{"compound": "LiCo(SeO4)2", "space_group": "C2/m, No. 12", "method": "r2SCAN+U shifted to the HSE06 gap", "theoretical offset of the absorption onset above the band gap [eV]": 0.12, "direct absorption edge (α = 10 μm⁻¹) [eV]": 2.98, "coefficient of direct absorption for 589 nm light [per μm]": 0.00, "ideal solar cell efficiency for a 0.5 μm thick absorber with direct absorption only [%]": 9.0}
{"compound": "InGa3Sn2", "space_group": "Cmmm, No. 65", "method": "r2SCAN", "DOS at EF [per eV per atom]": 0.42}
{"compound": "Ca6Zn2N", "space_group": "Fm-3m, No. 225", "method": "r2SCAN", "lightness (L*)": 73, "a* value": 3, "CIELAB b*": 6, "chroma C*": 6}
{"compound": "ScZr5Al3", "space_group": "P63/mcm", "method": "r2SCAN", "magnetization M [Bohr magnetons per atom]": 0.11}
{"compound": "Ag2Hf(BO3)2", "space_group": "C2/m", "method": "r2SCAN shifted to the HSE06 gap", "direct absorption edge (α = 1 μm⁻¹) [eV]": 3.86, "theoretical offset of the absorption onset above the band gap [eV]": 0.91, "direct absorption edge (α = 10 μm⁻¹) [eV]": 5.42, "coefficient of direct absorption for 589 nm light [per μm]": 0.00, "ideal solar cell efficiency for a 0.5 μm thick absorber with direct absorption only [%]": 0.5}
{"compound": "SrYAlSe4", "space_group": "P2_1/m, No. 11", "method": "r2SCAN+SOC", "spin-splitting energy ΔE (VB) [meV]": 0.00, "spin-splitting parameter α of the valence band [eV Å]": 0.00, "conduction band spin-splitting energy [meV]": 0.00, "conduction-band spin-splitting coefficient α [eV Å]": 0.00}
{"compound": "Ac3O4At", "space_group": "P4/mmm, No. 123", "method": "r2SCAN", "mean atoms-in-molecules (AIM) basin volume for Ac [Å^3]": 24.3, "mean atoms-in-molecules (AIM) basin volume for O [Å^3]": 16.1, "mean atoms-in-molecules (AIM) basin volume for At [Å^3]": 52.6}
{"compound": "CsSbCl4F2", "space_group": "P4_2/m, No. 84", "method": "r2SCAN+rVV10", "convex hull distance ΔE_hull [meV/atom]": 56, "cohesive energy of the solid [eV/atom]": 3.15, "mass per unit volume [g/cm^3]": 2.78, "formation energy with SOC [eV/atom]": -1.816}
{"compound": "CaTi2O5", "space_group": "Cmcm, No. 63", "method": "r2SCAN", "effective electron mass in the a direction [mₑ]": 0.92, "electron m* (∥ c) [mₑ]": 1.1, "effective mass of electrons along the crystallographic b axis [mₑ]": 42}
{"compound": "ZnO", "space_group": "P3m1", "method": "r2SCAN shifted to the HSE06 gap", "theoretical offset of the absorption onset above the band gap [eV]": 0.01, "direct absorption edge (α = 10 μm⁻¹) [eV]": 3.14, "coefficient of direct absorption for 589 nm light [per μm]": 0.00, "ideal solar cell efficiency for a 0.5 μm thick absorber with direct absorption only [%]": 12.5}
{"compound": "YCuAuIn", "space_group": "F-43m", "method": "r2SCAN", "remark": "metallic, and in good metals electrons carry most of the heat", "bulk modulus divided by modulus of rigidity": 3.53, "vl [km/s]": 3.72, "speed of sound (transverse waves) [km/s]": 1.69, "Debye velocity [km/s]": 1.90, "Debye characteristic temperature [K]": 210, "theoretical minimum κL [W/(m K)]": 0.54}
{"compound": "VRh4Zn2In", "space_group": "P4/mmm, No. 123", "method": "r2SCAN", "lightness (L*)": 82, "a* value": 0.00, "CIELAB b*": -3, "chroma C*": 3}
{"compound": "Ba2PmPaS6", "space_group": "P2_1/c, No. 14", "method": "r2SCAN+rVV10", "mh* (14° from a) [mₑ]": 3.4, "hole mass along the b-axis [mₑ]": 4.3, "m* of holes at 14° from the normal to (001) [mₑ]": 4.4}
{"compound": "Ti4Cr2Al3C3", "space_group": "C2/c, No. 15", "method": "r2SCAN", "mean net atomic charge of Ti from Bader analysis [e]": 1.43, "mean net atomic charge of Cr from Bader analysis [e]": 0.66, "mean net atomic charge of Al from Bader analysis [e]": -0.51, "mean net atomic charge of C from Bader analysis [e]": -1.84}
{"compound": "Pt4AgAu4", "space_group": "I4/mmm, No. 139", "method": "r2SCAN", "avg. Im ε_inter for λ from 800 to 2500 nm": 37}
{"compound": "Rb3Y3PaSe8", "space_group": "R-3m", "method": "r2SCAN+rVV10", "absolute value of the spin moment μS at the Pa site (SOC included) [μ_B]": 0.88}